Simulation summary

Formula & Symmetry & Method & Result \\
\hline
hexagonal MgGa$_{4}$Al & #187 & r²SCAN & absorptive part of the interband relative permittivity at 0.5 eV 50; absorptive part of the interband relative permittivity at 0.75 eV 78; absorptive part of the interband relative permittivity at 1 eV 71; absorptive part of the interband relative permittivity at 1.25 eV 77; absorptive part of the interband relative permittivity at 1.5 eV 67; absorptive part of the interband relative permittivity at 2 eV 45 \\
Zr2Rh3In & P-3m1 & r²SCAN & absorptive part of the interband relative permittivity at 0.5 eV 69; absorptive part of the interband relative permittivity at 0.75 eV 32; absorptive part of the interband relative permittivity at 1 eV 19; absorptive part of the interband relative permittivity at 1.25 eV 16; absorptive part of the interband relative permittivity at 1.5 eV 15; absorptive part of the interband relative permittivity at 2 eV 12 \\
LaAg2Zn3 & Cmcm & r²SCAN & absorptive part of the interband relative permittivity at 3 eV 8.1; absorptive part of the interband relative permittivity at 5 eV 5.8 \\
monoclinic Ca$_{4}$Ga$_{2}$Sn$_{5}$ & #10 & r²SCAN & absorptive part of the interband relative permittivity at 0.5 eV 84; absorptive part of the interband relative permittivity at 0.75 eV 58; absorptive part of the interband relative permittivity at 1 eV 51; absorptive part of the interband relative permittivity at 1.25 eV 37; absorptive part of the interband relative permittivity at 1.5 eV 30; absorptive part of the interband relative permittivity at 2 eV 18 \\